Computed values

## α-quartz SiO2 (space group P3221), -4.5% biaxial strain in the (0001) plane, other dimensions held
DFT (PBE) results
strain energy per atom: 16.37 meV/atom
half-trace of the in-plane stress tensor (compression negative): -5.123 GPa

## CoNi3Si8 (space group Cmmm, #65), (001) biaxial strain, ε_∥ = +1%, ε_⊥ = 0
GFN1-xTB (tight binding) results
strain energy per atom: 2.059 meV/atom
half-trace of the in-plane stress tensor (compression negative): 2.236 GPa

## 1T-SnSe2 (space group P-3m1), -1% uniaxial strain along [1-100]
PBE+D3 results
strain energy per atom: 0.786 meV/atom
uniaxial stress (+ tensile, − compressive): -0.895 GPa

## InGaPAs (space group R3m), +0.5% biaxial strain in the (0001) plane
DFT (PBE) results
strain energy per atom: 0.462 meV/atom
half-trace of the in-plane stress tensor (compression negative): 0.648 GPa

## N4NbTaZr2 (space group Pmm2, #25), ε_biax = +2% in the (001) plane
PET-MAD-S 1.6 (machine-learned potential) results
strain energy per atom: 15.27 meV/atom
half-trace of the in-plane stress tensor (compression negative): 10.60 GPa

## Al2C4Ta3Ti3 (space group P-3m1, #164), (0001) biaxial strain, ε_∥ = +2.4%, ε_⊥ = 0
MACE-MPA-0 (machine-learned potential) results
strain energy per atom: 21.32 meV/atom
half-trace of the in-plane stress tensor (compression negative): 10.32 GPa

## 19H-CSi (space group P3m1, #156), (10-10) biaxial strain, ε_∥ = +2%, ε_⊥ = 0
PET-OMat-S+D3(BJ) (machine-learned potential) results
strain energy per atom: 14.24 meV/atom
half-trace of the in-plane stress tensor (compression negative): 10.62 GPa

## CaF2Na2O (space group P4/mmm, #123), -0.5% [001] uniaxial strain
PET-MAD-S 1.6+D3(BJ) (machine-learned potential) results
strain energy per atom: 0.231 meV/atom
uniaxial stress (+ tensile, − compressive): -0.903 GPa

## ZnSiN2 (space group P3m1), +3.6% biaxial strain in the (0001) plane, other dimensions held
DFT (LDA) results
strain energy per atom: 35.38 meV/atom
half-trace of the in-plane stress tensor (compression negative): 14.31 GPa

## AlCo2CuO4 (space group C2/m, #12), ε_biax = +1.5% in the (001) plane
PET-OMAD-S (machine-learned potential) results
strain energy per atom: 4.951 meV/atom
half-trace of the in-plane stress tensor (compression negative): 5.340 GPa

## Al2GaInO6 (space group Cm, #8), ε_biax = -1% in the (001) plane
DFT (PBE) results
strain energy per atom: 1.509 meV/atom
half-trace of the in-plane stress tensor (compression negative): -1.815 GPa

## α-FeHO2, ε_biax = -0.75% in the (001) plane
CHGNet 0.3.0 (machine-learned potential) results
remark: not the ground state
strain energy per atom: 0.609 meV/atom
half-trace of the in-plane stress tensor (compression negative): -1.446 GPa

## GaIn3Se3Te (space group Pm, #6), ε_biax = -0.75% in the (001) plane
PBE+D3(BJ) results
strain energy per atom: 0.816 meV/atom
half-trace of the in-plane stress tensor (compression negative): -0.570 GPa

## CdMo2O8Zn (space group P2, #3), ε_biax = -0.8% in the (100) plane
PET-OMat-S (machine-learned potential) results
strain energy per atom: 0.853 meV/atom
half-trace of the in-plane stress tensor (compression negative): -1.412 GPa

## BaHfO6SrZr (space group F-43m, #216), ε_biax = -1% in the (001) plane
DFT (PBE) results
strain energy per atom: 3.574 meV/atom
half-trace of the in-plane stress tensor (compression negative): -3.739 GPa

## CoRuSi2V2 (space group Pmn21, #31), +2.4% shear deformation between [010] and [001]
CHGNet 0.3.0 (machine-learned potential) results
strain energy per atom: 0.645 meV/atom
shear stress τ: 0.635 GPa